Task: estimate the r2SCAN + Landauer transport result for a Σ = 13 (510)[001] symmetrical tilt grain boundary decorated with cobalt in face-centred cubic Cu (substituting for Cu, 3.07 solute atoms per nm²) (remark: this method missed its lab check on pure metals' clean boundaries; the functionals differ widely on the added resistance; what a magnetic solute adds depends strongly on the functional; may not be converged).
Answer: RA_↑ 0.227 fΩ m² and spin-down specific resistance 0.311 fΩ m²

Q: What does PBEsol + Landauer transport give for Mn segregated to the Σ11 (113)[1$\bar{1}$0] symmetric tilt GB in face-centred cubic Rh (substituting for Rh, 1.19 solute atoms per nm²) (remark: the same calculation in r2SCAN missed its lab check on pure metals' clean boundaries; what a magnetic solute adds depends strongly on the functional; may not be converged)?
A: The RA_↑ is 0.430 fΩ m² and the spin-down specific resistance is 0.490 fΩ m².

Q: What does LDA + Landauer transport give for the hcp Ru (10$\bar{1}$3)[1$\bar{2}$10] symmetrical tilt grain boundary containing Mn (substituting for Ru, 4.5 solute atoms per nm²) (remark: the same calculation in r2SCAN missed its lab check on pure metals' clean boundaries; the functionals differ widely on the added resistance; what a magnetic solute adds depends strongly on the functional; may not be converged)?
A: The RA_↑ is 0.679 fΩ m² and the spin-down specific resistance is 0.765 fΩ m².